Crystal, Space group, System, Method, Calculated band gap [eV]
Ta₂W₂MoS₁₀, Cm, "isolated sheet, 2 layers", r2SCAN+SOC, 0.00